DFT results

RbAcPd2H6 (C2/c)
functional: r²SCAN
average Rb Bader charge: 0.81 e
average Ac Bader charge: 2.01 e
average Pd Bader charge: -0.21 e
average H Bader charge: -0.40 e

Cu3 Ge1 S2 Se2 (C2, no. 5)
functional: r²SCAN
average Cu Bader charge: 0.53 e
average Ge Bader charge: 1.13 e
average Se Bader charge: -0.58 e
average S Bader charge: -0.78 e

Li4 Pt1 (I4/m, no. 87)
functional: r²SCAN
average Li Bader charge: 0.84 e
average Pt Bader charge: -3.36 e

Ir1 Zn5 (Cmmm, no. 65)
functional: r²SCAN
average Ir Bader charge: -1.04 e
average Zn Bader charge: 0.21 e

Mo1 Nb1 S8 Ta2 (Pmm2, no. 25)
functional: r2SCAN+rVV10
average Ta Bader charge: 1.89 e
average Nb Bader charge: 1.70 e
average Mo Bader charge: 1.31 e
average S Bader charge: -0.85 e

PdAu3Zn2 (C2/m)
functional: r²SCAN
average Pd Bader charge: -0.20 e
average Au Bader charge: -0.34 e
average Zn Bader charge: 0.62 e

La2Mg5 (Ibam)
functional: r²SCAN
average La Bader charge: 0.74 e
average Mg Bader charge: -0.30 e

Ac2 N4 Pu1 (I4/mmm, no. 139)
functional: r²SCAN
average Ac Bader charge: 2.05 e
average Pu Bader charge: 2.13 e
average N Bader charge: -1.56 e

Fe7 Y2 (R-3m, no. 166)
functional: r²SCAN
average Y Bader charge: 1.54 e
average Fe Bader charge: -0.44 e

Ag4 Cl12 Cs1 Mn3 (R32, no. 155)
functional: r2SCAN+U+rVV10
average Cs Bader charge: 0.89 e
average Ag Bader charge: 0.63 e
average Mn Bader charge: 1.50 e
average Cl Bader charge: -0.66 e

RbLuP2O7 (P21/c)
functional: r²SCAN
average Rb Bader charge: 0.91 e
average Lu Bader charge: 2.33 e
average P Bader charge: 3.88 e
average O Bader charge: -1.57 e

Ag1 Au4 Y1 (P6/mmm, no. 191)
functional: r²SCAN
average Y Bader charge: 1.91 e
average Ag Bader charge: 0.11 e
average Au Bader charge: -0.50 e